GaIrY (001) surface (space group Pnma, no. 62), 7.7 Å film by LDA -> WF 2.66 eV